{"formula": "Ca₂Mg₃La(1 1 0)", "sg": "P4/mmm", "case": "11.0 Å thick", "xc": "HSE06", "WF [eV]": 2.99}
{"formula": "Rh₂Zn₄GeSi(11-20)", "sg": "P-6m2", "case": "6.1 Å thick", "xc": "r2SCAN+SOC", "WF [eV]": 4.74}
{"formula": "V2Co2Zn", "sg": "P4/mbm", "case": "(101) surface, 9.9 Å film", "xc": "r2SCAN", "WF [eV]": 3.94}
{"formula": "W₄Rh₅Zn(1 1 0)", "sg": "P4/mmm", "case": "5.8 Å thick", "xc": "HSE06", "WF [eV]": 4.65}
{"formula": "CuBi", "sg": "Pmma", "case": "ultrathin sheet, layer number N = 1", "xc": "LDA", "WF [eV]": 4.16}
{"formula": "Ir₆NiGa₅(0 0 1)", "sg": "Immm", "case": "6.4 Å thick", "xc": "PBEsol", "WF [eV]": 5.20}
{"formula": "CoAuAgSn₂(11-20)", "sg": "P3m1", "case": "6.5 Å thick", "xc": "r2SCAN", "remark": "doubtful: the cells may differ in a second way, such as a distortion that only some of them made, so their differences needn't come from the stated change", "WF [eV]": 4.49}
{"formula": "Au₃CuIn(0 0 1)", "sg": "P2₁/c", "case": "4.2 Å thick", "xc": "PBEsol", "WF [eV]": 4.76}
{"formula": "Ir2CoNi", "case": "(100) film, about 7 Å thick, with Pt for the outermost Co", "xc": "PBEsol", "WF [eV]": 5.56}
{"formula": "SrAg2Bi2", "sg": "P4/nmm", "case": "(100) surface, 9.5 Å film", "xc": "PBEsol", "WF [eV]": 3.94}
{"formula": "Ag4Cu3", "sg": "C2/m", "case": "(001) surface, 15.1 Å film", "xc": "vdW-DF-cx", "WF [eV]": 4.19}
{"formula": "Au₃InSbBi(0 0 1)", "sg": "P2₁/m", "case": "8.8 Å thick", "xc": "HSE06", "WF [eV]": 4.38}
{"formula": "ScZrCu₄Ga₂(11-20)", "sg": "P-6m2", "case": "6.2 Å thick", "xc": "r2SCAN", "WF [eV]": 4.52}
{"formula": "NiCuIn₄", "case": "(101) slab, thickness ≈ 7 Å, indexed as {111} in the underlying cubic cell, Al substituted for the outermost In", "xc": "HSE06", "WF [eV]": 3.90}
{"formula": "Ca₂MgAg₃(10-10)", "sg": "P-3m1", "case": "4.3 Å thick", "xc": "r2SCAN", "remark": "doubtful", "WF [eV]": 3.04}
{"formula": "CaNiAl", "sg": "Pbcm", "case": "(010) surface, 11.2 Å film", "xc": "r2SCAN", "WF [eV]": 3.04}
{"formula": "hexagonal close-packed Ni(10-11)", "case": "9.4 Å thick", "experimental value": "Ni (Fm-3m): work function = 5.04 eV", "xc": "PBEsol", "WF [eV]": 5.07}
{"formula": "Ta2W3Mo2", "sg": "R-3m", "case": "(10-11) surface, 11.4 Å film", "xc": "r2SCAN+SOC", "WF [eV]": 3.90}
{"formula": "Ta2CSb2", "sg": "R-3m", "case": "sheet, 2 layers", "xc": "rVV10", "remark": "doubtful", "WF [eV]": 4.47}
{"formula": "Hf₅MnRh₄(1 1 0)", "sg": "P4/mmm", "case": "9.0 Å thick", "xc": "HSEsol", "WF [eV]": 4.05}
{"formula": "Rh₃In(1 0 0)", "sg": "I4/mmm", "case": "5.9 Å thick", "xc": "PBEsol", "WF [eV]": 4.89}
{"formula": "ZrRuSb(1 1 0)", "sg": "F-43m", "case": "6.6 Å thick", "xc": "HISS", "WF [eV]": 3.88}
{"formula": "Ba₂TiSe₄", "case": "(100) slab, film thickness ~7 Å, plane indexed on the ordered lattice, Te replacing the outermost Se atoms", "xc": "PBEsol", "WF [eV]": 4.32}
{"formula": "Fe₃B₂(1 0 1)", "sg": "P4/mbm", "case": "5.0 Å thick", "xc": "HSE06", "remark": "doubtful", "WF [eV]": 4.20}
{"formula": "Sr₃Au₄Al₂(0 1 0)", "sg": "C2/m", "case": "4.6 Å thick", "xc": "HSE06", "WF [eV]": 3.07}
{"formula": "Zr₆GeBi₂(10-10)", "sg": "P-62m", "case": "13.2 Å thick", "xc": "r2SCAN", "WF [eV]": 3.73}
{"formula": "BaScAu(1 0 0)", "sg": "P4/nmm", "case": "12.0 Å thick", "xc": "HSE06", "WF [eV]": 2.51}
{"formula": "TaMnPt2", "sg": "I4/mmm", "case": "(100) surface, 5.8 Å film", "xc": "PBEsol", "WF [eV]": 4.76}
{"formula": "BaRhIn₂(0 0 1)", "sg": "Cmcm", "case": "12.0 Å thick", "xc": "PBEsol", "WF [eV]": 3.70}
{"formula": "Pd₂Te₂SeS", "sg": "P3m1", "case": "ultrathin sheet, layer count 3", "xc": "rVV10", "remark": "doubtful", "WF [eV]": 6.12}
{"formula": "Zr5Ti4Ir4", "sg": "I4/m", "case": "(110) surface, 22.4 Å film", "xc": "PBEsol", "WF [eV]": 3.54}
{"formula": "Mg₆PtGa₂(10-10)", "sg": "P-62m", "case": "13.4 Å thick", "xc": "HSE06", "WF [eV]": 3.84}